Calculated properties

Task: estimate the PBEsol result for Hf<sub>0.5</sub>Zr<sub>0.5</sub>O<sub>2</sub> (Pca2₁) doped with Sn at 6.25% of the cation sublattice ((111) film at +2% biaxial strain, one quasi-random Hf15Zr15Sn2O64 cell, single domain, axis 1 the long one and 3 along the polarization as counted from fluorite) (remark: not checked against measurements).
Answer: elastic constant C<sub>11</sub> 246 GPa, elastic constant C<sub>22</sub> 354 GPa, elastic constant C<sub>33</sub> 350 GPa, elastic constant C<sub>23</sub> 105 GPa, elastic constant C<sub>13</sub> 56 GPa and elastic constant C<sub>12</sub> 86 GPa

Q: What does LDA give for polar orthorhombic (Pca21) HfO2 with S on 3.12% of the anion sites (stress-free, Hf32O62S2 cell, single domain, axis 1 the long one and 3 along the polarization as counted from fluorite) (remark: not checked against measurements)?
A: The elastic constant C<sub>11</sub> is 417 GPa, the elastic constant C<sub>22</sub> is 385 GPa, the elastic constant C<sub>33</sub> is 365 GPa, the elastic constant C<sub>23</sub> is 137 GPa, the elastic constant C<sub>13</sub> is 130 GPa and the elastic constant C<sub>12</sub> is 180 GPa.